First-principles data

compound  space group  functional  E_form [eV per atom]
zinc gallium telluride  I-42m  GGA-PBEsol  -0.3